Simulation summary

Compound & System & Functional & Remark & Energy of mixing from BiSbTe3 and BiSbSe3 as such sheets [meV/atom] \\
\hline
ordered BiSbTe0.5Se2.5 & free-standing 2D crystal & LAK & doubtful: it includes the strain energy of another functional's geometry & 25.23 \\
BiSbTe2Se & free-standing 2D crystal & DFT-HSE06 & doubtful: it includes the strain energy of another functional's geometry & 14.56 \\